pair of neutral Fe and Sr atoms in vacuum, lowest-lying state found, measured from the free-atom dissociation limit
functional: scalar-relativistic ωB97M-V
remark: not checked against measurements
pair potential V(r) at r = 1.2 Å: 40.84 eV
pair potential V(r) at r = 1.3 Å: 25.81 eV
pair potential V(r) at r = 1.4 Å: 16.51 eV
pair potential V(r) at r = 1.5 Å: 10.71 eV
pair potential V(r) at r = 1.6 Å: 6.969 eV
pair potential V(r) at r = 1.8 Å: 3.458 eV

pair of neutral Cl and W atoms in vacuum, lowest-lying state found, measured from the free-atom dissociation limit
functional: scalar-relativistic ωB97M-V
remark: not checked against measurements; lacks spin-orbit coupling, which matters here
pair potential V(r) at r = 1 Å: 132.0 eV
pair potential V(r) at r = 1.1 Å: 84.71 eV
pair potential V(r) at r = 1.2 Å: 53.70 eV
pair potential V(r) at r = 1.3 Å: 33.62 eV
pair potential V(r) at r = 1.4 Å: 20.41 eV
pair potential V(r) at r = 1.5 Å: 11.49 eV